Calculations on single Al atom on freestanding h-BN monolayer with a 21.8° tilt grain boundary of pentagon-heptagon (5-7) pairs containing B-B bonds with HSE06+rVV10 on r2SCAN+rVV10 geometries (remark: not checked against measurements) yield an activation energy for passing through the sheet from above, starting from the landing site of 3.27 eV and a through-layer migration barrier for an atom landing on the lower face, relative to its landing site of 3.05 eV. Calculations on the reaction O-H* + Ru(EtCp)2 → O-Ru(EtCp)* + EtCpH (Ru(EtCp)2 = bis(ethylcyclopentadienyl)ruthenium) at a full inhibitor layer of (dimethylamino)trimethylsilane (bound by SiMe3(NMe2) + H* → SiC3H9* + C2H7N; 2.8 per nm²) on amorphous SiO2 with 4.1×10¹⁴ OH/cm² (cell footprint 1.45 nm²) with ωB97M-V//r2SCAN+rVV10 (remark: not checked against measurements; a higher saddle may lie on the way; an unconfirmed saddle; one patch of a glass that a learned potential made; the slab has a lower form) yield an apparent activation energy relative to the separated reactants of 3.50 eV and a barrier height measured from the adsorbed state of 4.28 eV. With RPBE//r2SCAN+rVV10, we obtain for the reaction HfCp(OMe)3 → Hf(C5H5)(OMe)2* + OMe* (HfCp(OMe)3 = (cyclopentadienyl)trimethoxohafnium) on pristine Ru(0001) (cell footprint 1.01 nm²) (remark: not checked against measurements) a reaction energy before product desorption, relative to the separated reactants, with the surface annealed of 0.33 eV. Calculations on a surface Hf atom (bonded to 6 O, and to O of the adsorbate; 2.3 Å below the adsorbate-free surface's top heavy atom; one of 2 alike) beside intact adsorbed MeCHO on amorphous HfO2 with 6.7 OH per nm² (coverage 0.84 per nm²) with HSE06 ΔSCF on r2SCAN+rVV10 geometries (remark: its lab check passed, but had no case like this; one small patch, and a learned potential made the glass; its calibration, in a metal, may not carry over; a bond of the surface opens; less sure for a transition metal in a compound) yield a Hf 4f7/2 BE (vs. E_vac of the adsorbate-free surface, one-point calibration to experiment) of 20.96 eV. Calculations on 12.5% Ge-substituted polar orthorhombic ZrO2 (space group Pca21), clustered dopant configuration (variable-cell relaxation to zero stress, Zr28Ge4O64 supercell) with DFT (LDA) yield a direction-averaged clamped-strain static permittivity of 27.0, a κ along the long axis a (static, fixed strain) of 20.4, a static dielectric tensor component ε22 at constant strain of 27.7 and a clamped static relative permittivity along the polar axis c of 33.1. With RPBE, we obtain for gallium(III) arsenide in F-43m (hydrostatic tensile loading) a hydrostatic stress σh (tension positive) at 0.8% average linear strain of 1.24 GPa, a hydrostatic stress σh (tension positive) at 2% average linear strain of 2.84 GPa, a hydrostatic stress σh (tension positive) at 4% average linear strain of 4.90 GPa, a hydrostatic stress σh (tension positive) at 6% average linear strain of 6.33 GPa, a hydrostatic stress σh (tension positive) at 8% average linear strain of 7.29 GPa and a hydrostatic stress σh (tension positive) at 10% average linear strain of 7.86 GPa. With scalar-relativistic Hartree-Fock, we obtain for an isolated pair of neutral N and Zn atoms (lowest electronic state found, spin-unrestricted) (remark: unlike r2SCAN's) a number of spin-up minus spin-down electrons with the atoms 1.5 Å apart of 3 and a number of spin-up minus spin-down electrons with the atoms 1.6 Å apart of 3. Calculations on an O vacancy holding one H in amorphous Ga-Zn oxide (Ga:Zn = 1:1) (charge state q = +1, hydrogen forming 1.66 and 1.92 Å bonds to Ga and a bond of 2.21 Å to Zn, with its nearest O at 2.39 Å) with DFT-r2SCAN (remark: a learned potential made the glass; this method's wavenumbers just missed their lab check) yield a highest hydrogen mode frequency, harmonic of 1638 cm-1 and a net Bader charge of H of -0.48 e. Calculations on a pair made of Sn incorporated on the In sublattice and a vacancy on the O sublattice (SnIn–VO) in IGZO in P2/m (ordered-cation model, In site coordinated by 6 O at 2.19 Å on average and O site by 3 In and 1 Zn at 2.12 Å on average, total magnetization 1 μB (q = +2) and 0 μB (q = +1)) with HISS (remark: one charge is never the lowest (negative U); the pair isn't bound at some charges; this method missed its lab check) yield a transition level ε(2+/+) measured from the VBM of 2.60 eV and a transition level ε(2+/+) measured down from the CBM of 1.45 eV. Calculations on the Ta–O bond-breaking reaction of TaO(OH)2-OTaO(OH)2 (Ta2O5 cluster model) in water with NH2OH as the O-nucleophile (extra explicit waters: 3, etchant: 1 M, path: new group binds to the metal first) with ωB97M-V/SMD//B3LYP-D4 (remark: this method missed its lab check; includes the metal's uptake of water; the metal may hold too few waters; forms with a further bridge, which can be much lower, were left out) yield an electronic energy ΔE of the product complex referenced to the free reactants of -108.4 kJ mol⁻¹. With ωB97M-V//ωB97X-D3(BJ), we obtain for the gas-phase dissociative electron attachment e⁻ + FeCpMe(CO) → FeMe(CO) + Cp⁻ (remark: not checked against measurements) a thermochemical threshold at 0 K of 1.22 eV. Calculations on the aqueous-phase conversion of [NiF(H2O)5]⁺ to [NiF(OH)(H2O)4] with release of H⁺ with LC-ωPBE-D3(BJ)/SMD//B3LYP-D4 with no outer waters and a literature proton hydration energy (remark: the same calculation in ωB97M-V/SMD missed its lab check; the method's mean absolute error on like measurements is 4.1 log units) yield an ionisation constant pKa at 25 °C of 13.7. Calculations on the etch step (*Si)2(*SiH)Si(OH) + HF(g) + H2O(g) → (*Si)(*SiH)SiF(OH) + *SiH + H2O(g) (HF breaking the Si-Si back bond, with H2O as the proton's relay) on Si(100)-(2×1) with one OH and one H on each dimer, all OH on the same side of the dimer row (simulation cell with a 1.18 nm² cross-section parallel to the surface) with HSE06-D3(BJ)//r2SCAN+rVV10 (remark: not checked against measurements) yield a joint adsorption energy of both molecules prior to reaction, with negative values for bound states of -1.37 eV, a reaction energy from the separated reactants to the separated products of -0.75 eV, a ΔE_rxn (separated reactants → adsorbed products, before desorption) of -1.27 eV and a desorption energy (E_des) of the gas-phase product of 0.51 eV. Calculations on nickel monoaluminide in Pm-3m (sheared along [-1-11] on (123), cell otherwise free to relax) with DFT-r2SCAN yield a min. Ni-Ni distance at max. stress (neighbors defined at zero strain) of 2.59 angstrom, a longest Ni–Ni bond length at peak stress (bonds as defined in the unstrained crystal) of 3.54 angstrom, a min. Al-Al distance at max. stress (neighbors defined at zero strain) of 2.59 angstrom, a longest Al–Al bond length at peak stress (bonds as defined in the unstrained crystal) of 3.54 angstrom, a minimum Ni–Al distance at maximum stress among atoms that are neighbors in the unstrained crystal of 2.48 angstrom and a longest Ni-Al distance at maximum stress among pairs that are neighbours in the undeformed lattice of 2.64 angstrom. Calculations on the gas-phase reaction MoEt5 → MoHEt4 + C2H4 with r2SCAN-D4//PBE0-D3(BJ) (remark: not checked against measurements) yield a ΔH^‡(298 K), single step of 102.0 kJ mol⁻¹. With scalar-relativistic MP2, we obtain for an isolated pair of neutral Si and Sn atoms (lowest electronic state found, relative to the separate atoms) (remark: not checked against measurements) an interatomic potential at 1.3 Å of 30.19 eV, an interatomic potential at 1.4 Å of 19.59 eV, an interatomic potential at 1.5 Å of 12.28 eV, an interatomic potential at 1.6 Å of 7.200 eV, an interatomic potential at 1.8 Å of 1.310 eV and an interatomic potential at 2 Å of -1.198 eV. With LAK on r2SCAN geometries, we obtain for an In atom (bonded to 5 O at 2.08 to 2.27 Å) (the higher in coupling of 2 such) in amorphous In2O3 (defect-free, quenched sample 2) (remark: such values missed their lab check, which had only other elements; a learned potential made the glass) a ¹¹⁵In quadrupolar coupling constant C_Q of 168 MHz. With r2SCAN with HSE06 band edges, we obtain for Cu on Si's site in zinc-blende GeSi in F-43m (remark: a charge may not be stable; a further charge may be stable; this method missed its lab check) a lowest value of q among the stable charge states of -2 e. With rev-vdW-DF2//r2SCAN+rVV10, we obtain for the reaction Ru(tmm)(CO)3 → Ru(tmm)(CO)2* + CO* (Ru(tmm)(CO)3 = tricarbonyl(trimethylenemethane)ruthenium) at a full inhibitor layer of hexafluoroacetylacetone (enol) (bound by Hhfac → C5HO2F6* + ½ H2; 2.7 per nm²) on bare Cu(111) (1.48 nm² cell) (remark: not checked against measurements; a higher saddle may lie on the way; from a constrained structure, not a true saddle; the inhibitors move aside, over an unknown barrier) an apparent activation energy relative to the separated reactants of 2.12 eV, a barrier height measured from the adsorbed state of 2.43 eV and an increase in TS energy caused by the inhibitor, relative to the uninhibited surface, each at its best site of 2.18 eV. With r2SCAN+rVV10, we obtain for a substrate-free ZrO2 film with a thickness of 8 cation layers, cut parallel to the (011) plane of the polar Pca21 crystal (polar axis ∥ c, 1 (3 O → 2 N)/38 Å² per face) (remark: not checked against measurements; it may have no barrier to the lower form; only metastable) a mean bond length of oxygen with 2 cation neighbours on the negatively polarised face of 2.04 angstrom, an average Bader charge of O bonded to 2 cations at the negative polar face of -1.33 e, a mean bond length of oxygen with 3 cation neighbours on the negatively polarised face of 2.13 angstrom and an average Bader charge of O bonded to 3 cations at the negative polar face of -1.33 e. Calculations on the reaction MoH2Cp2* → MoHCp2* + H* on Si-terminated hexagonal MoSi2(10-11) with harmonic transition-state theory on RPBE//rev-vdW-DF2 (remark: the surface itself rearranges) yield a log10 of the reverse rate coefficient in s⁻¹ per surface site at 300 °C, for unit coverages of the reacting species of 9.0. With RPBE ΔSCF on r2SCAN+rVV10 geometries, we obtain for an O atom (bonded to Mo, and to Mo of the surface) of intact adsorbed MoO2Cl2 on bare Mo(110) surface (adsorption density 0.89 nm⁻²) (remark: not checked against measurements; partly dissociated, with a bond stretched by over 18%; at best metastable, as a reacted form is lower) an O 1s BE shift (after adding the work function of the surface without adsorbates, reference: O attached to Mo in MoO2Cl2 vapor) of -3.88 eV. Calculations on an O atom (bonded to 2 In, 1 Ga and 1 Zn; 2.77 Å from the defect) at an O vacancy holding one H (charge +1; as H on metal; the missing O was bonded to 2 In and 2 Zn; nearest metals In at 2.0 Å, Zn at 2.2 Å, In at 2.3 Å, Zn at 2.6 Å and In at 3.4 Å) in a-In–Ga–Zn–O with cation ratio In:Ga:Zn = 4:2:3 with LAK on r2SCAN geometries (remark: such values missed their lab check; a learned potential made the glass) yield a ¹⁷O quadrupolar coupling constant C_Q of 3.29 MHz. With transition-state theory on rev-vdW-DF2//r2SCAN+rVV10, we obtain for (ethylcyclopentadienyl)(pyrrolyl)ruthenium adsorbed on amorphous Al2O3 with 7.2×10¹⁴ OH/cm² (cell footprint 1.11 nm²) (remark: not checked against measurements; one patch of a glass that a learned potential made; the slab has a lower form) a molecular desorption activation energy from the local Arrhenius slope at 250 °C of 1.71 eV, a log10 of the rate constant for non-dissociative desorption in s⁻¹ at 150 °C of -1.4, a log10 of the rate constant for non-dissociative desorption in s⁻¹ at 250 °C of 2.6, a log10 of the rate constant for non-dissociative desorption in s⁻¹ at 350 °C of 5.2 and a log10 of the rate constant for non-dissociative desorption in s⁻¹ at 450 °C of 7.1. Calculations on NaPd3O4 in Pm-3n (r2SCAN structure) with LAK yield a mean Fermi velocity vF of 3.75 ×10⁵ m/s. With r2SCAN-D4//ωB97X-D3(BJ), we obtain for the gas-phase protolysis TiBr4 + CH3OH → Ti(CH3O)Br3 + HBr (remark: the same calculation in ωB97M-V missed its lab check on transition metals' reaction enthalpies) an enthalpy change from reactants to products at 298 K of -18.6 kJ mol⁻¹. Calculations on COH* dissociation to CO* + H* at the (211) surface of rhodium with RPBE//rev-vdW-DF2 yield a forward activation barrier from the adsorbed reactant of 0.45 eV. Calculations on the reaction Sc(CH3NC(CH3)NCH2)(Me-amd)* → Sc(Me-amd)* + CH3NC(CH3)NCH2* on Sc/Si-terminated ScSi(010) (axes c < a < b) (Me-amd: N,N'-dimethylacetamidinate) with optB88-vdW//rev-vdW-DF2 (remark: the same calculation in rev-vdW-DF2 missed its lab check; the program warned about an electronic state) yield a forward activation barrier from the adsorbed reactant of 2.10 eV. With RPBE, we obtain for a substitutional Ir atom (IrNi) in fcc nickel (remark: this method missed its lab check) a formation energy relative to the unstrained crystal at -1.5% hydrostatic volume strain of 78 meV, a formation energy relative to the unstrained crystal at +1.5% hydrostatic volume strain of -72 meV, a formation energy shift under -2% in-plane biaxial strain on (111) of 168 meV, a formation energy shift under +2% in-plane biaxial strain on (111) of -119 meV, a ΔE^f (σ ∥ [100], ε = -1%) of 16 meV and a ΔE^f (σ ∥ [100], ε = +1%) of -13 meV. Calculations on an interstitial Li atom (Li_i) in zinc-blende boron nitride (defect charge +1, concentration 1e20 cm⁻³, carrier-phonon scattering not included) with PBEsol (partly with r2SCAN force constants) + T-matrix and Boltzmann transport (remark: the same calculation in r2SCAN missed its lab check on dopants that give free carriers; the defect's scattering is probably a little low) yield a kL (T = 300 K, boundary scattering length 20 nm) of 61.5 W/(m·K), a kL (T = 300 K, boundary scattering length 100 nm) of 174 W/(m·K) and a kL (T = 300 K, boundary scattering length 1000 nm) of 404 W/(m·K). With rev-vdW-DF2, we obtain for SiH2CH3/C49-TiSi2(021) (Si-terminated, a < c < b) a net charge of the adsorbed species by Bader analysis of -0.04 e, a work function change upon adsorption at one adsorbate per 1.36 nm² of -0.40 eV and a highest-frequency harmonic mode of the adsorbate of 3027 cm-1. With DFT-r2SCAN, we obtain for a pair made of F incorporated on the C sublattice and an interstitial O atom (F_C–O_i) in 4H-silicon carbide (4H phase, q = +1, C lattice site with 4 C–Si distances of 1.89 Å) (remark: such values missed their lab check) a C 1s BE(defective) − BE(pristine), initial state only, 2-atom mean for the lower-valued of 2 kinds of site at 3.0 Å from the defect centre of 0.69 eV, a carbon 1s initial-state chemical shift in binding energy, referenced to the perfect lattice and averaged over the 2 atoms in the higher-valued of 2 distinct sets lying 3.0 Å from the centre of the defect of 0.82 eV, a C 1s ΔBE (initial state, defective minus perfect crystal, 4-atom average at 3.1 Å from the defect center) of 0.35 eV and a C 1s ΔBE (initial state, defective minus perfect crystal, 4-atom average at 3.3 Å from the defect center) of 0.13 eV.